Simulation summary

Within r2SCAN molecular dynamics, one impact of a neutral 25 eV Ar atom on α-Al<sub>2</sub>O<sub>3</sub>(0001), hydroxylated (bridging OH: 15.3 per nm²) (0° incidence, line of flight 1.44 Å from H located 0.8 Å above the top and 0.95 Å from O located at the top, surface temperature 0 K) (remark: the total energy wasn't well conserved; one trajectory, not a mean) is found to have a greatest recoil energy of any of the slab's Al atoms of 1.68 eV, a greatest recoil energy of any of the slab's O atoms of 4.69 eV and a greatest recoil energy of any of the slab's H atoms of 0.67 eV.